First-principles data

r2SCAN+SOC predicts that FrPb2F5 (I4/mmm) has a CBM effective mass of 0.76 mₑ.
TASK predicts that CdZn2STe2 (I-4m2) has a CBM effective mass of 0.17 mₑ.
r²SCAN gives Cs2AgSb (Cmcm) (remark: doubtful) a CBM effective mass of 0.47 mₑ.
MGGAC gives NaAgS (F-43m) a CBM effective mass of 0.19 mₑ.
mBJ predicts that SrCaPb2TeSeS2 (Pm) has a CBM effective mass of 0.35 mₑ.
SCAN+rVV10 predicts that BaCaB2O5 (C2) has a CBM effective mass of 0.79 mₑ.
SG4 gives Ca2LaNbO6 (C2/m) a CBM effective mass of 0.89 mₑ.
GLLB-SC predicts that Ca2PCl (R-3m) has a CBM effective mass of 0.50 mₑ.
PBEsol+D3(BJ) gives ordered Cs1.5Rb0.5Se (P-4m2) a CBM effective mass of 0.32 mₑ.
GGA-PBEsol predicts that Sr3La3P3Te2Se (Cm) (remark: doubtful) has a CBM effective mass of 0.36 mₑ.
HSE predicts that SrPbO2 (Pmc21) has a CBM effective mass of 0.35 mₑ.
revTPSS predicts that Lu2CN2O2 (P63/mmc) has a CBM effective mass of 0.60 mₑ.
PBEsol+U gives K2SnZn2Te4 (C2/m) (remark: doubtful) a CBM effective mass of 0.42 mₑ.
EV93 gives Ga2Ge2O7 (C2/m) a CBM effective mass of 0.29 mₑ.
GGA-PBEsol predicts that RbSnInF6 (P1) has a CBM effective mass of 1.07 mₑ.
HSE gives PbMg3Se2Te2 (Amm2) a CBM effective mass of 0.66 mₑ.